formula	system	theory	remark	result
gaseous CrO2Cl	name: chlorodioxochromium	ωB97M-V//ωB97X-D3(BJ)	not checked against measurements; the double hybrid and the other functionals disagree	vertical electron affinity 3.20 eV; adiabatic electron affinity 3.62 eV
gaseous RuS3	name: ruthenium trisulfide	CCSD(T)//ωB97X-D3(BJ)	not checked against measurements	vertical electron affinity 2.60 eV; adiabatic electron affinity 2.87 eV; anion vertical detachment energy 2.78 eV